DFT results

cubic Mo2Ru6B (Fm-3m) by r²SCAN -> interband contribution to ε_2 at 3 eV 29, interband contribution to ε_2 at 5 eV 8.8